Ga2AlSbAs2 in Cm, monoclinic was studied in PET-OMat-S (machine-learned potential), where its Debye temperature derived from elastic moduli equals 305.2 K.
Within PET-OMat-S (machine-learned potential), InAlPAs in Pmm2, orthorhombic is found to have a Debye temperature derived from elastic moduli of 327.2 K.
Within PBE, Y2Li2MgSn in P-6m2, hexagonal is found to have a Debye temperature derived from elastic moduli of 296.4 K.
Ga2NP in P3m1 was studied in PBE, where its Debye temperature derived from elastic moduli equals 442.9 K.
VWN2 in P-3m1, trigonal was studied in LDA, where its Debye temperature derived from elastic moduli equals 725.0 K.
Mg3ZnSe4 in C2/m, monoclinic was studied in PBEsol, where its Debye temperature derived from elastic moduli equals 363.9 K.
Within PET-OMat-S (machine-learned potential), CuMnOS in Pm (remark: doubtful) is found to have a Debye temperature derived from elastic moduli of 284.1 K.
Ni2CN in P4/mmm was studied in vdW-DF-C09, where its Debye temperature derived from elastic moduli equals 543.2 K.
Within PET-OMat-S (machine-learned potential), Mo2F5 in C2/c, monoclinic (remark: not the ground state) is found to have a Debye temperature derived from elastic moduli of 252.7 K.
Within PET-MAD-S 1.6+D3(BJ) (machine-learned potential), In2Ga3As5 in C2, monoclinic is found to have a Debye temperature derived from elastic moduli of 285.5 K.
MgCd2ZnS4 in P3m1, trigonal was studied in PBEsol, where its Debye temperature derived from elastic moduli equals 260.0 K.
Within PET-OMat-S (machine-learned potential), Ge-II is found to have a Debye temperature derived from elastic moduli of 341.4 K. As measured, Ge (phase not stated) has a Debye temperature of 374 K (listed as high-temperature value).
Within SevenNet-l3i5 (machine-learned potential), ZrSi in Fm-3m, cubic is found to have a Debye temperature derived from elastic moduli of 349.5 K.
Within PBE, SnSiO4 in I-4m2, tetragonal is found to have a Debye temperature derived from elastic moduli of 537.2 K.
Within PBE, Ga2AlN3 in P3m1, trigonal is found to have a Debye temperature derived from elastic moduli of 677.1 K.
Ge2SSe3 in C2, monoclinic was studied in PBE, where its Debye temperature derived from elastic moduli equals 178.7 K.
Within PBE, CdCuO2 in P-4m2, tetragonal is found to have a Debye temperature derived from elastic moduli of 326.3 K.
Al in Fm-3m was studied in EAM (force field), where its Debye temperature derived from elastic moduli equals 432.3 K. When it is measured, the Debye temperature is 428 K (fcc).
In2AlSb3 in I-4m2, tetragonal was studied in LDA, where its Debye temperature derived from elastic moduli equals 225.4 K.
Within PBEsol, InYAl2N4 in P-42m, tetragonal is found to have a Debye temperature derived from elastic moduli of 472.3 K.
fcc Pd was studied in SevenNet-l3i5 (machine-learned potential), where its Debye temperature derived from elastic moduli equals 289.9 K. Experiment gives it a Debye temperature of 275 K.
SiGe in P3m1 was studied in r²SCAN, where its Debye temperature derived from elastic moduli equals 475.9 K.
Within MACE-MPA-0 (machine-learned potential), Sc in Fm-3m is found to have a Debye temperature derived from elastic moduli of 334.6 K. Experimentally, Sc (P63/mmc) has a Debye temperature of 360 K (calorimetric, low-temperature limit).
CuAu-ordered InGaP2 in P-4m2 was studied in r²SCAN, where its Debye temperature derived from elastic moduli equals 363.6 K.